First-principles data

DFT (r2SCAN) run on H interstitial in low-density amorphous InGaZnO4 (4.75 g/cm³), over 32 sampled electron-trap-capable sites, E_C − E_F = 0 eV (remark: a learned potential made the glass) finished: fraction of sites with thermodynamically stable charge state +1 = 97 %, fraction of sites with thermodynamically stable charge state -1 = 3 %
RPBE run on near-interface dangling-bond defect on a Si atom bonded to three O atoms, in SiO2 on (001) silicon (model 4), 3.3 Å into the amorphous SiO2 from interface 1, total charge 0, reaction: Si• + H2 → Si-H + H (remark: one path at one site in one model; the products have a lower arrangement; the same calculation in HSE06 missed its lab check) finished: activation energy of the reverse reaction = 0.18 eV, total-energy change from initial to final state = 0.44 eV
DFT (PBEsol) run on ZrO2 in the polar orthorhombic Pca2_1 structure with Gd replacing 6.25% and Ti replacing 3.12% of the cations, charge-balanced by vacancies on 1.56% of the O sites, zero stress, single Zr29Gd2TiO63 SQS, single domain, axis 1 ∥ long axis, axis 3 ∥ P (fluorite reference) (remark: not checked against measurements) finished: d33,f (clamped film, along c) = -3.81 pm/V
r2SCAN+rVV10 run on CO2 adsorbed on Ru(0001), with a full layer of H in fcc hollows, coverage 0.99 per nm², intact (remark: not checked against measurements) finished: energy of adsorption, negative when adsorption is favorable = -0.20 eV